{"formula": "As2InSc6Te3", "sg": "C2/m, monoclinic", "xc": "DFT-r2SCAN", "calculated band gap [eV]": 0.00}
{"formula": "CsI4InRb2", "sg": "P2/m, monoclinic", "xc": "r2SCAN+rVV10", "electron effective mass [m_e]": 0.64}
{"formula": "ordered TlBr0.2Cl0.8", "sg": "R-3m, rhombohedral", "xc": "r2SCAN+rVV10", "field gradient Vzz (Br) [×10²¹ V/m²]": 1.60, "field gradient's asymmetry (Br)": 0.00, "quadrupole coupling size (Br) [MHz]": 11.9, "highest NQR line (Br) [MHz]": 5.96}
{"formula": "BaSiTe3", "sg": "P-1, triclinic", "xc": "r2SCAN+rVV10", "hydrostatic bulk modulus [GPa]": 18.1}
{"formula": "Ba2Si", "sg": "Pnma", "xc": "DFT-r2SCAN", "mean Bader basin volume (Ba) [Å³]": 32.7, "mean Bader basin volume (Si) [Å³]": 50.4}
{"formula": "AgCu4Sb3Sr2", "sg": "P-4m2, tetragonal", "xc": "DFT-r2SCAN", "absorption of a small sphere in water (400 to 700 nm) [μm²/μm³]": 14, "absorption of a small sphere in water (700 to 1350 nm) [μm²/μm³]": 7.8}
{"formula": "C5H8FNO2", "sg": "P212121", "xc": "r2SCAN+rVV10", "electron density of states mass [m_e]": 1.8, "effective density of conduction states at 300 K [per cm³]": 6.1e+19, "distance to the next conduction band [eV]": 0.14, "hole mass [m_e]": 17, "hole density of states mass [m_e]": 15, "effective density of valence states at 300 K [per cm³]": 1.4e+21}
{"formula": "MnO6PuRa2", "sg": "Fmmm, orthorhombic", "xc": "r2SCAN+U", "nearest neighbours (Mn–O) [Å]": 1.93, "nearest neighbours (Pu–O) [Å]": 1.99, "nearest neighbours (Ra–O) [Å]": 2.96}
{"formula": "AsNiTi2", "sg": "P2_1/m, monoclinic", "xc": "DFT-r2SCAN", "remark": "metallic, and in good metals electrons carry most of the heat", "bulk over shear modulus": 1.95, "longitudinal sound speed [km/s]": 6.45, "transverse sound speed [km/s]": 3.56, "mean sound speed [km/s]": 3.96, "Debye temperature [K]": 480, "minimum lattice thermal conductivity [W/(m K)]": 1.2}
{"formula": "Sc3S", "sg": "Cmcm", "xc": "DFT-r2SCAN", "plasma frequency [eV]": 2.24, "rms Fermi velocity [×10⁵ m/s]": 2.31, "resistivity times mean free path [×10⁻¹⁶ Ω m²]": 24.1, "lowest plasma frequency [eV]": 0.78, "highest plasma frequency [eV]": 2.93, "resistivity times mean free path along best axis [×10⁻¹⁶ Ω m²]": 15.0}
{"formula": "ScFeOs", "sg": "Imma", "xc": "DFT-r2SCAN", "magnetisation [T]": 0.60, "spin polarisation at Fermi level [%]": -16}
{"formula": "RbScTe2", "sg": "P6_3/mmc, hexagonal", "xc": "r2SCAN+rVV10", "distance to the next valence band [eV]": 0.00}
{"formula": "Cu3EuO8Pb2Sr2", "sg": "P4/mmm, tetragonal", "xc": "r2SCAN+U", "largest spin moment within a sphere [μB]": 6.03}
{"formula": "Al11PdY", "sg": "C2/m, monoclinic", "xc": "DFT-r2SCAN", "plasma frequency [eV]": 5.90, "rms Fermi velocity [×10⁵ m/s]": 7.33, "resistivity times mean free path [×10⁻¹⁶ Ω m²]": 11.1, "lowest plasma frequency [eV]": 4.75, "highest plasma frequency [eV]": 6.96, "resistivity times mean free path along best axis [×10⁻¹⁶ Ω m²]": 8.35}
{"formula": "AlB6Cr4 MAB phase", "xc": "DFT-r2SCAN", "states at the Fermi level [per eV per atom]": 0.27}
{"formula": "La3P4Pd7", "sg": "C2/m, monoclinic", "xc": "DFT-r2SCAN", "resistivity times mean free path along worst axis [×10⁻¹⁶ Ω m²]": 49.6}